Mo₃PtGeSi₃ (P4mm) / PBEsol+DMFT / largest lasting moment of a d shell in the paramagnet: 0.193 μB / largest instantaneous moment of a d shell: 1.764 μB / mass enhancement of the quasiparticles: 1.107
Ti3Nb3Au2 (R32) / PBEsol+DMFT / largest lasting moment of a d shell in the paramagnet: 0.101 μB / largest instantaneous moment of a d shell: 1.774 μB / mass enhancement of the quasiparticles: 1.153
TiAl₇ (Fm3̄m) / PBEsol+DMFT / largest lasting moment of a d shell in the paramagnet: 0.267 μB / largest instantaneous moment of a d shell: 1.708 μB / mass enhancement of the quasiparticles: 1.105
ScCoH₆ (R3̄m) / PBEsol+DMFT / largest lasting moment of a d shell in the paramagnet: 0.030 μB / largest instantaneous moment of a d shell: 1.237 μB
Rh₃Mg₂In (P3̄m1) / PBEsol+DMFT / largest lasting moment of a d shell in the paramagnet: 0.057 μB / largest instantaneous moment of a d shell: 1.064 μB / mass enhancement of the quasiparticles: 1.134
VAg3 (Pm-3m) / PBEsol+DMFT / largest lasting moment of a d shell in the paramagnet: 3.556 μB / largest instantaneous moment of a d shell: 3.667 μB
Au3NbS3Te (R3m) / PBEsol+DMFT / largest lasting moment of a d shell in the paramagnet: 0.036 μB / largest instantaneous moment of a d shell: 1.682 μB
ordered Ta₀.₈Nb₀.₂N (P6̄m2) / PBEsol+DMFT / largest lasting moment of a d shell in the paramagnet: 0.043 μB / largest instantaneous moment of a d shell: 1.572 μB / mass enhancement of the quasiparticles: 1.024
Co₂Pt₂CuAl (P4mm) / PBEsol+DMFT / largest lasting moment of a d shell in the paramagnet: 1.518 μB / largest instantaneous moment of a d shell: 1.867 μB / mass enhancement of the quasiparticles: 2.851
CaRu₂Ge₂ (I4/mmm) / PBEsol+DMFT / largest lasting moment of a d shell in the paramagnet: 0.075 μB / largest instantaneous moment of a d shell: 1.435 μB / mass enhancement of the quasiparticles: 1.132
TaV2N3 (P4/mmm) / PBEsol+DMFT / largest lasting moment of a d shell in the paramagnet: 0.251 μB / largest instantaneous moment of a d shell: 1.707 μB / mass enhancement of the quasiparticles: 1.248
Ir3Cu (P4/mmm) / PBEsol+DMFT / largest lasting moment of a d shell in the paramagnet: 0.009 μB / largest instantaneous moment of a d shell: 0.404 μB / mass enhancement of the quasiparticles: 1.001
palladium diphosphide (C2/c), under uniaxial strain of -0.8% in the [001] direction / PBEsol+DMFT / largest lasting moment of a d shell in the paramagnet: 0.015 μB / largest instantaneous moment of a d shell: 0.770 μB
Zr4PdAg (Cmmm) / PBEsol+DMFT / largest lasting moment of a d shell in the paramagnet: 0.013 μB / largest instantaneous moment of a d shell: 0.748 μB / mass enhancement of the quasiparticles: 1.003
Sc₃CoAl₄ (Im3̄m) / PBEsol+DMFT / largest lasting moment of a d shell in the paramagnet: 1.100 μB / largest instantaneous moment of a d shell: 1.649 μB / mass enhancement of the quasiparticles: 1.707
CoNi₂Pt₃Cu₆ (C2/m) / PBEsol+DMFT / largest lasting moment of a d shell in the paramagnet: 1.649 μB / largest instantaneous moment of a d shell: 1.879 μB
LaRhSi (P4/nmm) / PBEsol+DMFT / largest lasting moment of a d shell in the paramagnet: 0.000 μB / largest instantaneous moment of a d shell: 1.204 μB / mass enhancement of the quasiparticles: 1.024
CrCu₂Pd (P4/mmm) / PBEsol+DMFT / largest lasting moment of a d shell in the paramagnet: 4.258 μB / largest instantaneous moment of a d shell: 4.352 μB
cubic BaMoO₃ / PBEsol+DMFT / largest lasting moment of a d shell in the paramagnet: 0.610 μB / largest instantaneous moment of a d shell: 1.806 μB / mass enhancement of the quasiparticles: 1.617
Zr3Pt2RuZn3 (P-62m) / PBEsol+DMFT / largest lasting moment of a d shell in the paramagnet: 0.052 μB / largest instantaneous moment of a d shell: 1.413 μB / mass enhancement of the quasiparticles: 1.018
Sc6Co2NiPt3 (I4mm) / PBEsol+DMFT / largest lasting moment of a d shell in the paramagnet: 0.389 μB / largest instantaneous moment of a d shell: 1.456 μB / mass enhancement of the quasiparticles: 1.348
LaYMn₂Os₂P₄ (C222) / PBEsol+DMFT / largest lasting moment of a d shell in the paramagnet: 0.428 μB / largest instantaneous moment of a d shell: 1.926 μB / mass enhancement of the quasiparticles: 1.298
Pt2Mo-type MoNi2 (Immm) / PBEsol+DMFT / largest lasting moment of a d shell in the paramagnet: 0.074 μB / largest instantaneous moment of a d shell: 1.776 μB / mass enhancement of the quasiparticles: 1.300
MoSn₂ (I4/mcm) / PBEsol+DMFT / largest lasting moment of a d shell in the paramagnet: 0.134 μB / largest instantaneous moment of a d shell: 1.743 μB / mass enhancement of the quasiparticles: 1.116